Task: estimate the LAK on r2SCAN geometries result for a Ga atom (bonded to 4 O; 3.56 Å from the defect) at interstitial H (charge -1; as a hydroxyl; nearest metals Zn at 2.5 Å, In at 2.7 Å, In at 2.7 Å, Ga at 2.9 Å and Ga at 3.6 Å) in amorphous InGaZnO4 of low density (4.75 g/cm³) (remark: such values missed their lab check; a learned potential made the glass; it may ionize in a larger cell; metals trap two of the electrons, and in HSE06 such forms are almost never as stable as charge +1).
Answer: quadrupole interaction constant C_Q of the ⁷¹Ga nucleus 25.1 MHz